DFT results

Within DFT-PBEsol, BaPdO3 (P6_3/mmc) is found to have an electron band mass of 0.97 mₑ.